Simulation summary

a shorted capacitor of tetragonal (P4mm) KNbO3 (001) between Rh-ended RhAl(001) electrodes (16 cation planes thick, ending in NbO2 below and KO above, CsCl-type RhAl strained to fit the film, abrupt single-domain model, polarized toward the top interface, reached by spontaneous reversal from the opposite polarity) was studied in r2SCAN+rVV10 (remark: not checked against measurements; the electrode is strained by up to 5.6%), where its out-of-plane strain ε_33 at the film's midplane (reference: bulk at the same in-plane lattice) equals -0.2 %.